Relaxed structures from a DFT study of S on P's site at the P core of the 90° Shockley partial in InP (F-43m)

They can include metastable forms and reference structures, such as a clean host or a free molecule. Learned potentials proposed many of the starting structures, and made any amorphous part.

The defect in the dipole's cell (In288P287S, charge +1), relaxed in r2SCAN:
576
Lattice="20.4103 -20.5032 0.021 22.9027 20.5032 -0.0398 0 0 16.707" pbc="T T T"
P 11.415 -10.667 0.021
P 21.136 -7.262 0.002
P 28.302 -7.264 0.002
In 8.956 -6.362 0.016
In 23.545 -6.399 0
In 30.7 -6.433 0.024
P 30.781 -3.865 0.01
P 37.694 -3.932 -0.002
P 8.853 -3.809 0.014
P 23.694 -3.837 -0.005
In 3.967 -2.972 0.007
In 18.929 -2.989 -0.004
P 19.364 -0.454 -0.009
In 1.108 0.431 0.002
In 8.185 0.408 0.034
P 36.877 2.936 -0.007
P 22.073 2.986 -0.009
In 17.373 3.895 -0.004
In 24.486 3.861 -0.011
P 17.438 6.44 0.005
P 24.602 6.419 -0.003
P 31.883 6.362 0.04
In 19.825 7.277 0.002
In 27.022 7.266 0.002
In 34.309 7.254 -0.007
P 12.65 9.789 -0.015
P 19.844 9.829 0.003
P 27.057 9.828 -0.003
In 15.042 10.624 0.032
In 22.233 10.697 -0.004
In 29.478 10.691 0.009
P 22.187 13.251 -0.016
P 29.443 13.25 -0.013
In 17.39 14.025 -0.003
In 24.589 14.115 -0.015
In 19.638 17.493 -0.032
P 3.532 -0.438 0.066
In 31.868 3.782 0.114
P 15.007 13.172 0.087
In 14.543 0.59 0.195
In 33.183 -3.089 0.29
P 33.933 -0.617 0.903
In 12.053 0.595 1.462
P 36.006 -0.631 1.743
P 12.754 -3.718 1.927
In 12.676 -6.295 2.029
P 30.051 -0.497 2.006
In 25.387 0.444 1.991
In 40.847 0.449 2.038
P 11.423 3.038 2.012
In 6.755 3.897 2.03
In 13.784 3.939 2.046
In 9.063 7.281 2.029
In 23.225 17.517 2.049
P 22.84 20.06 2.045
P 17.623 -17.507 2.088
In 20.035 -16.646 2.093
P 19.912 -14.094 2.092
P 27.081 -14.059 2.066
In 15.031 -13.264 2.097
In 22.319 -13.24 2.09
P 15.034 -10.686 2.093
P 22.284 -10.683 2.087
P 29.45 -10.68 2.076
In 31.86 -9.902 2.088
In 10.218 -9.759 2.115
In 17.463 -9.824 2.094
In 24.684 -9.821 2.088
P 31.845 -7.363 2.093
P 17.516 -7.258 2.099
P 24.719 -7.265 2.086
P 10.233 -7.175 2.102
In 19.943 -6.406 2.092
In 27.118 -6.421 2.085
P 27.225 -3.86 2.076
P 5.224 -3.812 2.106
P 20.098 -3.845 2.096
In 36.514 -3.143 2.102
In 22.522 -2.97 2.079
In 29.621 -3.039 2.094
In 7.65 -2.91 2.14
In 15.281 -2.929 2.058
P 15.905 -0.442 2.116
P 22.948 -0.429 2.057
In 4.784 0.435 2.13
In 18.278 0.42 2.107
P 4.391 2.979 2.07
P 18.506 2.979 2.082
P 25.71 2.993 2.062
In 35.545 3.722 2.079
In 20.895 3.847 2.083
In 28.164 3.825 2.073
P 35.507 6.319 2.068
P 21.005 6.407 2.086
P 28.244 6.394 2.082
P 13.838 6.473 2.081
In 30.679 7.242 2.132
In 16.24 7.259 2.093
In 23.401 7.277 2.085
P 16.247 9.805 2.116
P 23.441 9.838 2.082
P 30.707 9.823 2.096
In 18.633 10.662 2.094
In 25.85 10.705 2.082
P 18.587 13.213 2.094
P 25.816 13.263 2.072
In 20.969 14.088 2.076
In 28.233 14.135 2.077
P 20.84 16.641 2.057
In 34.225 -6.543 2.223
P 7.236 -0.374 2.252
P 33.033 2.885 2.251
P 34.167 -4.004 2.41
In 32.353 0.416 2.651
P 12.319 -0.418 3.854
In 28.831 0.428 4.038
In 37.085 0.427 3.991
In 11.648 -2.883 4.088
P 26.446 -0.435 4.131
P 39.564 -0.44 4.056
In 1.134 0.438 4.15
P 14.921 2.97 4.119
P 36.849 2.97 4.148
P 7.874 3.106 4.141
In 39.289 3.84 4.129
In 10.264 3.938 4.111
P 10.255 6.481 4.119
P 24.439 16.653 4.141
In 19.637 17.525 4.132
P 21.227 -17.517 4.18
In 23.628 -16.658 4.182
P 16.275 -14.104 4.179
P 23.505 -14.105 4.178
In 25.901 -13.25 4.172
In 18.697 -13.246 4.178
P 11.418 -10.678 4.196
P 18.675 -10.687 4.177
P 25.853 -10.698 4.174
In 28.249 -9.872 4.168
In 13.834 -9.766 4.172
In 21.09 -9.831 4.176
P 21.139 -7.272 4.174
P 28.247 -7.329 4.174
P 13.86 -7.183 4.151
In 30.659 -6.594 4.186
In 16.312 -6.365 4.183
In 23.543 -6.403 4.172
In 9.036 -6.231 4.193
P 30.641 -4.07 4.166
P 37.704 -3.906 4.205
P 16.431 -3.802 4.189
P 23.686 -3.845 4.167
P 9.068 -3.628 4.198
In 3.941 -2.983 4.183
In 18.898 -2.968 4.178
In 26.089 -2.985 4.162
P 3.537 -0.444 4.173
P 19.363 -0.436 4.234
In 14.715 0.397 4.193
In 21.791 0.431 4.176
P 29.357 2.949 4.183
P 22.088 2.985 4.163
In 17.308 3.825 4.161
In 24.502 3.853 4.153
P 17.405 6.385 4.179
P 24.619 6.418 4.162
P 31.879 6.353 4.244
In 19.795 7.244 4.167
In 34.312 7.239 4.163
In 12.65 7.286 4.168
In 27.037 7.282 4.165
P 12.643 9.826 4.175
P 19.83 9.802 4.178
P 27.083 9.851 4.163
In 15.051 10.612 4.212
In 22.219 10.681 4.165
In 29.507 10.739 4.173
P 22.178 13.235 4.164
P 29.512 13.318 4.157
In 17.392 14.043 4.188
In 24.578 14.103 4.151
In 31.851 3.773 4.334
P 15.027 13.151 4.266
In 8.36 0.589 4.38
In 32.926 -3.126 4.488
P 32.254 -0.635 5.128
In 10.844 0.587 5.652
P 30.175 -0.632 5.948
P 36.122 -0.502 6.136
In 40.818 0.435 6.145
In 29.583 -3.127 6.239
In 25.358 0.461 6.248
P 11.429 3.037 6.175
In 20.885 3.828 6.245
In 13.819 3.854 6.221
In 28.132 3.853 6.245
P 13.833 6.412 6.238
In 9.064 7.276 6.22
In 23.392 7.256 6.237
In 25.854 10.698 6.24
P 25.808 13.25 6.237
In 20.968 14.097 6.243
In 28.226 14.115 6.237
P 20.836 16.652 6.228
In 23.223 17.529 6.224
P 22.848 20.075 6.192
P 17.599 -17.517 6.261
In 20.018 -16.659 6.266
P 19.901 -14.103 6.269
P 27.081 -14.066 6.274
In 22.311 -13.25 6.267
In 15.073 -13.221 6.268
P 15.052 -10.655 6.256
P 22.276 -10.692 6.267
P 29.448 -10.68 6.26
In 31.851 -9.879 6.288
In 10.219 -9.763 6.282
In 17.48 -9.814 6.263
In 24.675 -9.83 6.259
P 17.529 -7.255 6.256
P 24.706 -7.275 6.263
P 31.843 -7.338 6.299
P 10.231 -7.178 6.279
In 27.107 -6.45 6.265
In 19.953 -6.405 6.261
In 12.674 -6.298 6.264
P 27.19 -3.894 6.261
P 5.203 -3.84 6.261
P 20.105 -3.849 6.255
P 12.742 -3.716 6.27
In 22.527 -2.978 6.258
In 36.504 -3.048 6.274
In 7.617 -2.916 6.263
In 15.249 -2.914 6.3
P 6.991 -0.432 6.314
P 22.955 -0.437 6.263
In 4.623 0.428 6.296
In 18.119 0.425 6.307
P 4.381 2.984 6.257
P 18.482 2.973 6.254
P 25.69 3.011 6.255
In 35.639 3.845 6.278
In 6.755 3.887 6.257
P 20.996 6.393 6.252
P 28.235 6.416 6.261
P 35.557 6.405 6.253
In 16.225 7.24 6.268
In 30.669 7.268 6.308
P 16.245 9.791 6.301
P 23.448 9.818 6.255
P 30.698 9.841 6.271
In 18.631 10.648 6.261
P 18.594 13.197 6.269
In 34.232 -6.531 6.367
P 15.659 -0.377 6.416
P 33.218 2.94 6.432
P 34.189 -3.987 6.486
In 33.843 0.464 6.823
P 10.572 -0.437 8.029
In 29.131 0.433 8.191
In 37.359 0.405 8.169
In 25.893 -13.201 8.346
P 25.871 -10.652 8.349
In 28.275 -9.82 8.345
P 13.894 -7.23 8.328
In 16.336 -6.396 8.35
P 16.485 -3.842 8.345
P 23.695 -3.837 8.349
In 26.1 -2.96 8.343
In 11.272 -2.903 8.26
P 19.365 -0.452 8.345
P 39.746 -0.453 8.279
P 26.644 -0.43 8.261
In 21.767 0.437 8.33
P 36.877 2.936 8.346
P 7.931 2.981 8.323
P 22.072 2.992 8.342
P 29.394 2.976 8.311
P 14.999 3.104 8.334
In 10.291 3.892 8.275
In 17.373 3.893 8.346
In 24.487 3.86 8.341
In 39.292 3.854 8.324
P 10.252 6.44 8.301
P 24.606 6.434 8.337
In 12.652 7.246 8.325
In 19.823 7.268 8.333
In 34.311 7.254 8.346
P 12.646 9.789 8.339
P 27.045 9.82 8.339
In 22.192 10.724 8.267
P 29.438 13.249 8.338
P 22.191 13.26 8.349
In 17.382 14.029 8.346
In 24.596 14.119 8.316
P 24.456 16.667 8.314
In 19.635 17.497 8.321
P 21.216 -17.52 8.356
In 23.615 -16.656 8.361
P 16.279 -14.091 8.361
P 23.509 -14.098 8.356
In 18.701 -13.237 8.36
P 11.416 -10.667 8.376
P 18.674 -10.676 8.357
In 13.845 -9.798 8.352
In 21.09 -9.823 8.355
P 21.136 -7.262 8.355
P 28.301 -7.265 8.354
In 8.955 -6.363 8.369
In 23.545 -6.399 8.353
In 30.7 -6.433 8.376
P 30.781 -3.865 8.362
P 37.691 -3.928 8.352
P 8.851 -3.811 8.367
In 3.968 -2.972 8.357
In 18.93 -2.988 8.35
P 3.531 -0.439 8.419
In 1.107 0.43 8.355
In 8.183 0.407 8.388
P 17.436 6.44 8.358
P 31.886 6.36 8.392
In 27.037 7.256 8.357
P 19.836 9.821 8.371
In 15.036 10.625 8.384
In 29.48 10.69 8.362
P 15.002 13.173 8.441
In 14.543 0.59 8.547
In 31.87 3.781 8.467
In 33.182 -3.088 8.642
P 33.932 -0.617 9.256
In 12.053 0.595 9.816
P 36.005 -0.628 10.095
P 12.754 -3.718 10.281
In 25.388 0.444 10.344
P 17.623 -17.506 10.442
In 20.035 -16.646 10.447
P 19.912 -14.094 10.445
P 27.08 -14.06 10.419
In 22.319 -13.24 10.444
P 15.035 -10.686 10.446
P 22.285 -10.684 10.441
P 29.447 -10.68 10.43
In 31.855 -9.901 10.441
In 17.464 -9.824 10.448
In 24.684 -9.821 10.441
P 31.842 -7.362 10.446
P 24.719 -7.265 10.439
In 19.944 -6.405 10.445
In 27.118 -6.422 10.438
In 12.676 -6.295 10.383
P 27.226 -3.862 10.429
P 20.099 -3.844 10.45
In 22.523 -2.97 10.433
In 29.622 -3.041 10.448
In 15.282 -2.928 10.411
P 30.053 -0.498 10.36
P 22.948 -0.426 10.411
In 40.846 0.451 10.392
P 4.39 2.978 10.423
P 11.424 3.038 10.366
P 18.507 2.984 10.436
P 25.71 2.997 10.416
In 35.546 3.722 10.433
In 20.898 3.845 10.436
In 28.169 3.817 10.426
In 6.754 3.897 10.384
In 13.785 3.939 10.4
P 35.508 6.319 10.422
P 20.99 6.421 10.439
P 28.252 6.388 10.436
P 13.838 6.474 10.434
In 23.402 7.182 10.438
In 9.062 7.28 10.382
In 16.24 7.259 10.446
S 23.434 9.84 10.436
P 30.705 9.821 10.45
In 18.617 10.674 10.448
In 25.936 10.736 10.435
P 18.577 13.219 10.448
P 25.797 13.27 10.425
In 20.953 14.097 10.428
In 28.236 14.133 10.43
P 20.838 16.646 10.411
In 23.225 17.517 10.402
P 22.84 20.059 10.399
In 15.032 -13.265 10.451
In 10.22 -9.759 10.469
P 17.517 -7.257 10.452
P 10.232 -7.175 10.456
P 5.218 -3.816 10.459
In 36.511 -3.141 10.456
In 7.648 -2.914 10.494
P 15.906 -0.44 10.469
In 4.782 0.433 10.484
In 18.279 0.422 10.46
In 30.689 7.24 10.486
P 16.24 9.805 10.469
In 34.22 -6.54 10.576
P 7.234 -0.378 10.605
P 33.035 2.884 10.605
P 34.165 -4.002 10.763
In 32.354 0.415 11.005
P 12.319 -0.419 12.207
In 37.083 0.428 12.345
In 11.647 -2.884 12.441
P 39.563 -0.437 12.409
In 28.832 0.426 12.392
P 21.227 -17.518 12.534
In 23.628 -16.659 12.536
P 16.276 -14.104 12.533
P 23.505 -14.106 12.532
In 25.9 -13.251 12.525
In 18.698 -13.246 12.532
P 11.42 -10.679 12.548
P 18.676 -10.687 12.53
P 25.852 -10.698 12.528
In 28.249 -9.873 12.523
In 13.836 -9.766 12.525
In 21.09 -9.831 12.529
P 21.139 -7.272 12.528
P 28.247 -7.33 12.528
P 13.86 -7.182 12.504
In 30.658 -6.595 12.541
In 16.312 -6.365 12.536
In 23.543 -6.404 12.525
In 9.036 -6.233 12.547
P 30.641 -4.07 12.52
P 16.432 -3.801 12.543
P 23.686 -3.846 12.52
In 3.942 -2.983 12.54
In 18.899 -2.967 12.531
In 26.09 -2.986 12.515
P 3.537 -0.445 12.528
P 26.447 -0.436 12.483
In 1.134 0.437 12.504
In 14.716 0.397 12.546
In 21.792 0.432 12.529
P 29.359 2.947 12.538
P 14.921 2.971 12.473
P 22.087 2.99 12.519
P 36.849 2.97 12.503
P 7.873 3.104 12.494
In 17.308 3.824 12.518
In 24.503 3.85 12.507
In 39.289 3.84 12.484
In 10.264 3.938 12.464
P 17.403 6.386 12.534
P 24.622 6.432 12.529
P 10.254 6.48 12.472
In 19.793 7.235 12.542
In 34.314 7.238 12.518
In 12.65 7.286 12.522
In 27.052 7.271 12.518
P 12.639 9.826 12.528
P 19.822 9.794 12.518
P 27.072 9.842 12.528
In 29.51 10.739 12.527
P 22.182 13.243 12.504
P 29.508 13.316 12.513
In 17.384 14.048 12.546
In 24.585 14.108 12.527
P 24.438 16.654 12.495
In 19.635 17.53 12.488
P 37.702 -3.902 12.558
P 9.066 -3.63 12.552
P 19.363 -0.433 12.588
P 31.882 6.351 12.599
In 15.044 10.613 12.566
In 22.178 10.708 12.603
P 15.023 13.152 12.619
In 8.359 0.587 12.733
In 31.854 3.772 12.688
In 32.926 -3.126 12.844
P 32.254 -0.635 13.482
In 10.845 0.587 14.005
P 30.175 -0.632 14.303
P 36.122 -0.502 14.491
In 40.818 0.435 14.5
P 11.429 3.037 14.528
P 22.848 20.074 14.547
P 17.599 -17.517 14.615
In 20.019 -16.659 14.62
P 19.901 -14.103 14.623
P 27.08 -14.066 14.627
In 22.311 -13.25 14.621
In 15.073 -13.221 14.621
P 15.052 -10.655 14.609
P 22.276 -10.692 14.621
P 29.448 -10.68 14.614
In 31.851 -9.879 14.643
In 10.219 -9.763 14.634
In 17.48 -9.814 14.617
In 24.675 -9.83 14.613
P 17.529 -7.255 14.609
P 24.705 -7.275 14.617
P 10.231 -7.178 14.632
In 27.107 -6.45 14.619
In 19.953 -6.405 14.614
In 12.674 -6.298 14.617
P 27.19 -3.895 14.615
P 5.203 -3.84 14.617
P 20.105 -3.849 14.608
P 12.742 -3.716 14.623
In 29.583 -3.127 14.593
In 22.527 -2.978 14.61
In 36.504 -3.049 14.631
In 7.617 -2.916 14.618
P 22.955 -0.437 14.615
In 25.359 0.461 14.599
P 4.38 2.984 14.61
P 18.482 2.973 14.61
P 25.69 3.01 14.607
In 20.885 3.828 14.607
In 35.639 3.845 14.633
In 6.755 3.887 14.61
In 13.818 3.854 14.576
In 28.132 3.853 14.598
P 13.832 6.412 14.592
P 20.995 6.393 14.619
P 28.235 6.415 14.619
P 35.557 6.405 14.608
In 16.224 7.24 14.626
In 9.064 7.275 14.574
In 23.392 7.255 14.619
P 16.244 9.791 14.648
P 23.448 9.817 14.609
P 30.697 9.841 14.623
In 18.63 10.648 14.624
In 25.854 10.698 14.62
P 18.594 13.197 14.617
P 25.808 13.25 14.604
In 20.968 14.096 14.607
In 28.226 14.114 14.598
P 20.836 16.651 14.576
In 23.223 17.529 14.583
P 31.843 -7.338 14.654
In 34.232 -6.531 14.723
In 15.249 -2.914 14.654
P 6.991 -0.432 14.668
In 4.624 0.428 14.651
In 18.119 0.425 14.662
In 30.669 7.268 14.661
P 34.189 -3.987 14.84
P 15.659 -0.377 14.77
P 33.219 2.94 14.787
In 33.844 0.464 15.178
P 10.573 -0.436 16.381
In 29.129 0.435 16.545
In 37.36 0.404 16.523
In 11.273 -2.902 16.613
P 39.746 -0.456 16.632
P 26.643 -0.429 16.613
In 10.291 3.893 16.628
P 21.217 -17.52 16.71
In 23.615 -16.656 16.714
P 16.279 -14.091 16.715
P 23.51 -14.098 16.71
In 18.701 -13.237 16.714
In 25.894 -13.201 16.7
P 18.673 -10.676 16.711
P 25.872 -10.651 16.703
In 13.843 -9.798 16.705
In 21.089 -9.823 16.709
In 28.276 -9.82 16.7
P 13.894 -7.23 16.681
In 16.335 -6.396 16.703
P 16.484 -3.843 16.698
In 26.1 -2.959 16.696
In 21.766 0.435 16.683
P 7.931 2.982 16.676
P 29.391 2.978 16.666
P 14.999 3.104 16.688
In 39.292 3.854 16.678
P 10.253 6.441 16.654
In 12.653 7.246 16.679
P 24.457 16.666 16.669
